Simulation summary

Crystal & System & Theory & Remark & Initial-state In 1s binding-energy shift (relative to its element's mean in the defect-free film) [eV] & Initial-state In 1s binding-energy shift (relative to the same atom without the defect) [eV] \\
\hline
indium zinc oxide (amorphous, 5 In per 1 Zn) & In atom (bonded to 6 O; 3.62 Å from the defect) at an O vacancy with one H 2.1 Å away (charge -1; as H on metal; the missing O was bonded to 3 In; the metals nearest to the vacant site are In at 1.7 Å, In at 1.8 Å, In at 2.2 Å, In at 3.6 Å and In at 3.9 Å) & DFT-r2SCAN & not checked against measurements; a learned potential made the glass; the structure isn't a minimum in HSE06; metals trap two of the electrons, and in HSE06 such forms are almost never as stable as charge +1; without the cell's charged background, about 0.2 eV higher per unit of positive charge; with the core hole its sign may differ & -0.14 & -0.01 \\
indium zinc oxide (amorphous, 1 In per 2 Zn) & In atom (bonded to 6 O; 3.74 Å from the defect) at an O vacancy holding one H (charge -1; as H on metal; the missing O was bonded to 2 In and 2 Zn; nearest metals Zn at 1.9 Å, In at 2.1 Å, In at 2.3 Å, Zn at 2.7 Å and Zn at 3.2 Å) & DFT-r2SCAN & not checked against measurements; a learned potential made the glass; it may ionize in a larger cell; metals trap two of the electrons, and in HSE06 such forms are almost never as stable as charge +1; without the cell's charged background, about 0.2 eV higher per unit of positive charge; with the core hole its sign may differ & -0.28 & 0.07 \\
indium zinc oxide (amorphous, 1 In per 1 Zn) & In atom (bonded to 6 O; 3.96 Å from the defect) at interstitial H (charge -1; as H on metal; nearest metals Zn at 1.6 Å, Zn at 1.7 Å, In at 3.3 Å, Zn at 3.5 Å and In at 3.6 Å) & DFT-r2SCAN & not checked against measurements; a learned potential made the glass; usually not the lowest form at this charge; without the cell's charged background, about 0.2 eV higher per unit of positive charge; with the core hole its sign may differ & 0.27 & 0.16 \\
non-crystalline In–Ga–Zn oxide with [In]:[Ga]:[Zn] = 1:3:6 & In atom (neighbours O at 2.10, 2.20, 2.25 and 2.27 Å; H at 1.78 Å; nearest metal Zn at 2.95 Å; 1.78 Å from the defect) at an O vacancy holding one H (charge -1; as H on metal; the missing O was bonded to 1 In, 1 Ga and 2 Zn; nearest metals Zn at 1.5 Å, Ga at 1.7 Å, Zn at 2.0 Å, In at 2.6 Å and Ga at 3.5 Å) & DFT-r2SCAN & not checked against measurements; a learned potential made the glass; metals trap two of the electrons, and in HSE06 such forms are almost never as stable as charge +1; without the cell's charged background, about 0.2 eV higher per unit of positive charge; with the core hole its sign may differ & 0.09 & -0.20 \\
indium gallium oxide (amorphous, 2 In per 1 Ga) & In atom (bonded to 4 O; 3.56 Å from the defect) at an O vacancy with one H 2.6 Å away (charge -1; as H on metal; the missing O was bonded to 3 In and 1 Ga; the metals nearest to the vacant site are In at 1.7 Å, Ga at 2.2 Å, In at 2.2 Å, Ga at 2.5 Å and Ga at 3.5 Å) & DFT-r2SCAN & not checked against measurements; a learned potential made the glass; metals trap two of the electrons, and in HSE06 such forms are almost never as stable as charge +1; without the cell's charged background, about 0.2 eV higher per unit of positive charge; with the core hole its sign may differ & 0.46 & 0.16 \\
InGaZnO$_{4}$ in a low-density amorphous state at 5.53 g/cm³ & In atom (bonded to 6 O; 3.57 Å from the defect) at an O vacancy holding two H (charge 0; as two H on metals; the missing O was bonded to 3 In and 1 Ga; nearest metals Ga at 1.9 Å, In at 2.3 Å, In at 2.4 Å, In at 2.8 Å and Zn at 3.3 Å) & DFT-r2SCAN & not checked against measurements; a learned potential made the glass; includes a lasting rearrangement of the glass; with the core hole its sign may differ & -0.14 & 0.11 \\
amorphous In-Ga-Zn oxide (In:Ga:Zn = 2:1:2) & In atom (neighbours O at 2.07, 2.13, 2.20 and 2.21 Å; H at 1.83 Å; nearest metal Ga at 2.94 Å; 1.83 Å from the defect) at interstitial H (charge -1; as H on metal; nearest metals In at 1.8 Å, In at 2.0 Å, Zn at 2.4 Å, Zn at 2.7 Å and In at 3.2 Å) & DFT-r2SCAN & not checked against measurements; a learned potential made the glass; usually not the lowest form at this charge; without the cell's charged background, about 0.2 eV higher per unit of positive charge; with the core hole its sign may differ & 0.13 & -0.19 \\
non-crystalline In–Ga–Zn oxide with [In]:[Ga]:[Zn] = 4:1:1 & In atom (bonded to 5 O; 3.92 Å from the defect) at an O vacancy holding two H (charge +2; as one H on metal and a hydroxyl; the missing O was bonded to 3 In and 1 Zn; nearest metals In at 2.1 Å, In at 2.3 Å, Zn at 2.3 Å, In at 2.6 Å and Ga at 3.3 Å) & DFT-r2SCAN & not checked against measurements; a learned potential made the glass; without the cell's charged background, about 0.2 eV higher per unit of positive charge; with the core hole its sign may differ & 0.30 & 0.07 \\
indium gallium oxide (amorphous, 1 In per 1 Ga) & In atom (bonded to 5 O; 3.53 Å from the defect) at an O vacancy holding one H (charge +1; as H on metal; the missing O was bonded to 1 In and 2 Ga; nearest metals Ga at 1.6 Å, In at 2.1 Å, Ga at 2.1 Å, In at 3.5 Å and Ga at 3.7 Å) & DFT-r2SCAN & not checked against measurements; a learned potential made the glass; without the cell's charged background, about 0.2 eV higher per unit of positive charge; with the core hole its sign may differ & 0.57 & 0.17 \\
amorphous In$_{2}$O$_{3}$ & In atom (bonded to 6 O; 2.89 Å from the defect) at interstitial H (charge -1; as a hydroxyl; nearest metals In at 2.5 Å, In at 2.6 Å, In at 2.8 Å, In at 2.9 Å and In at 3.0 Å) & DFT-r2SCAN & not checked against measurements; a learned potential made the glass; it may ionize in a larger cell; metals trap two of the electrons, and in HSE06 such forms are almost never as stable as charge +1; includes a lasting rearrangement of the glass; without the cell's charged background, about 0.2 eV higher per unit of positive charge; with the core hole its sign may differ & -0.21 & 0.10 \\
indium gallium oxide (amorphous, 1 In per 2 Ga) & In atom (bonded to 6 O; to 5 O without the defect; 2.67 Å from the defect) at an O vacancy (charge 0; the missing O was bonded to 2 In and 1 Ga; nearest metals Ga at 1.6 Å, In at 1.7 Å, In at 2.7 Å, In at 2.9 Å and Ga at 3.4 Å) & DFT-r2SCAN & not checked against measurements; a learned potential made the glass; with the core hole its sign may differ & 0.30 & 0.31 \\
indium gallium oxide (amorphous, 3 In per 1 Ga) & In atom (bonded to 5 O; 3.93 Å from the defect) at interstitial H (charge -1; as a hydroxyl; nearest metals In at 2.5 Å, In at 2.6 Å, In at 2.8 Å, In at 3.0 Å and In at 3.3 Å) & DFT-r2SCAN & not checked against measurements; a learned potential made the glass; it may ionize in a larger cell; metals trap two of the electrons, and in HSE06 such forms are almost never as stable as charge +1; without the cell's charged background, about 0.2 eV higher per unit of positive charge; with the core hole its sign may differ & -0.10 & -0.07 \\
non-crystalline In–Ga–Zn oxide with [In]:[Ga]:[Zn] = 1:4:1 & In atom (bonded to 6 O; 2.67 Å from the defect) at interstitial H (charge +1; as a hydroxyl; nearest metals Ga at 2.3 Å, Ga at 2.6 Å, In at 2.7 Å, Zn at 3.0 Å and Ga at 3.2 Å) & DFT-r2SCAN & not checked against measurements; a learned potential made the glass; without the cell's charged background, about 0.2 eV higher per unit of positive charge; with the core hole its sign may differ & 0.11 & 0.31 \\
amorphous In-Zn oxide (In:Zn = 2:1) & In atom (bonded to 5 O; to 4 O without the defect; 3.17 Å from the defect) at an O vacancy (charge +2; the missing O was bonded to 2 In and 1 Zn; nearest metals In at 2.1 Å, Zn at 2.4 Å, In at 3.0 Å, Zn at 3.0 Å and In at 3.2 Å) & DFT-r2SCAN & not checked against measurements; a learned potential made the glass; includes a lasting rearrangement of the glass; without the cell's charged background, about 0.2 eV higher per unit of positive charge; with the core hole its sign may differ & 0.20 & -0.45 \\
non-crystalline In–Ga–Zn oxide with [In]:[Ga]:[Zn] = 5:1:3 & In atom (bonded to 5 O; 3.84 Å from the defect) at interstitial H (charge -1; as H on metal; nearest metals Zn at 1.7 Å, Zn at 1.9 Å, In at 2.3 Å, Ga at 2.4 Å and Zn at 3.1 Å) & DFT-r2SCAN & not checked against measurements; a learned potential made the glass; usually not the lowest form at this charge; without the cell's charged background, about 0.2 eV higher per unit of positive charge; with the core hole its sign may differ & -0.10 & 0.20 \\
non-crystalline In–Ga–Zn oxide with [In]:[Ga]:[Zn] = 2:1:3 & In atom (bonded to 6 O; 2.81 Å from the defect) at interstitial H (charge -1; as a hydroxyl; nearest metals Zn at 2.3 Å, Zn at 2.4 Å, Zn at 2.5 Å, Zn at 2.6 Å and In at 2.8 Å) & DFT-r2SCAN & not checked against measurements; a learned potential made the glass; metals trap two of the electrons, and in HSE06 such forms are almost never as stable as charge +1; includes a lasting rearrangement of the glass; without the cell's charged background, about 0.2 eV higher per unit of positive charge; with the core hole its sign may differ & -0.15 & -0.04 \\
amorphous In-Ga-Zn oxide (In:Ga:Zn = 5:1:6) & In atom (bonded to 6 O; 3.15 Å from the defect) at interstitial H (charge -1; as H on metal; nearest metals Zn at 1.6 Å, In at 2.6 Å, Zn at 2.7 Å, Ga at 3.1 Å and Zn at 3.1 Å) & DFT-r2SCAN & not checked against measurements; a learned potential made the glass; usually not the lowest form at this charge; includes a lasting rearrangement of the glass; without the cell's charged background, about 0.2 eV higher per unit of positive charge; with the core hole its sign may differ & 0.04 & 0.04 \\
amorphous In-Ga-Zn oxide (In:Ga:Zn = 3:2:1) & In atom (bonded to 5 O; 2.51 Å from the defect) at interstitial H (charge +1; as a hydroxyl; nearest metals In at 2.3 Å, In at 2.5 Å, In at 2.6 Å, Zn at 2.7 Å and In at 2.8 Å) & DFT-r2SCAN & not checked against measurements; a learned potential made the glass; without the cell's charged background, about 0.2 eV higher per unit of positive charge; with the core hole its sign may differ & 0.26 & 0.29 \\
amorphous In-Ga-Zn oxide (In:Ga:Zn = 1:2:1) & In atom (bonded to 6 O; to 5 O without the defect; 3.86 Å from the defect) at an O vacancy holding one H (charge +1; as H on metal; the missing O was bonded to 1 In and 2 Zn; nearest metals Zn at 1.9 Å, In at 1.9 Å, Zn at 1.9 Å, Ga at 3.5 Å and Ga at 3.7 Å) & DFT-r2SCAN & not checked against measurements; a learned potential made the glass; includes a lasting rearrangement of the glass; without the cell's charged background, about 0.2 eV higher per unit of positive charge; with the core hole its sign may differ & 0.69 & 0.31 \\
non-crystalline In–Ga–Zn oxide with [In]:[Ga]:[Zn] = 2:3:1 & In atom (bonded to 6 O; 3.57 Å from the defect) at interstitial H (charge -1; as H on metal; nearest metals Ga at 1.5 Å, Ga at 2.5 Å, Ga at 2.7 Å, In at 2.9 Å and In at 3.2 Å) & DFT-r2SCAN & not checked against measurements; a learned potential made the glass; usually not the lowest form at this charge; without the cell's charged background, about 0.2 eV higher per unit of positive charge; with the core hole its sign may differ & -0.27 & 0.01 \\
amorphous In-Zn oxide (In:Zn = 1:5) & In atom (bonded to 5 O; 3.05 Å from the defect) at an O vacancy holding two H (charge 0; as two H on metals; the missing O was bonded to 2 In and 2 Zn; nearest metals Zn at 1.9 Å, In at 2.2 Å, In at 2.5 Å, Zn at 2.7 Å and Zn at 3.6 Å) & DFT-r2SCAN & not checked against measurements; a learned potential made the glass; with the core hole its sign may differ & 0.37 & 0.11 \\
non-crystalline In–Ga–Zn oxide with [In]:[Ga]:[Zn] = 10:1:1 & In atom (with a share of the trapped electrons; neighbours O at 2.05, 2.21, 2.36 and 2.43 Å; nearest metal Ga at 2.70 Å; 1.79 Å from the defect) at an O vacancy holding one H (charge -1; as H on metal; the missing O was bonded to 3 In and 1 Ga; nearest metals In at 1.8 Å, Ga at 1.9 Å, In at 2.4 Å, In at 2.8 Å and In at 3.4 Å) & DFT-r2SCAN & not checked against measurements; a learned potential made the glass; it may ionize in a larger cell; metals trap two of the electrons, and in HSE06 such forms are almost never as stable as charge +1; without the cell's charged background, about 0.2 eV higher per unit of positive charge; with the core hole its sign may differ & 0.16 & 0.25 \\
indium zinc oxide (amorphous, 1 In per 3 Zn) & In atom (bonded to 5 O; 2.85 Å from the defect) at interstitial H (charge +1; as a hydroxyl; nearest metals Zn at 2.4 Å, Zn at 2.5 Å, In at 2.6 Å, In at 2.9 Å and Zn at 2.9 Å) & DFT-r2SCAN & not checked against measurements; a learned potential made the glass; includes a lasting rearrangement of the glass; without the cell's charged background, about 0.2 eV higher per unit of positive charge; with the core hole its sign may differ & -0.19 & -0.09 \\
non-crystalline In–Ga–Zn oxide with [In]:[Ga]:[Zn] = 2:1:1 & In atom (neighbours O at 2.06, 2.11, 2.14 and 2.24 Å; H at 1.81 Å; nearest metal Ga at 3.05 Å; 1.81 Å from the defect) at an O vacancy holding one H (charge +1; as H on metal; the missing O was bonded to 3 In; nearest metals In at 1.9 Å, In at 2.1 Å, In at 2.3 Å, In at 3.1 Å and Ga at 3.3 Å) & DFT-r2SCAN & not checked against measurements; a learned potential made the glass; without the cell's charged background, about 0.2 eV higher per unit of positive charge; with the core hole its sign may differ & 0.52 & 0.48 \\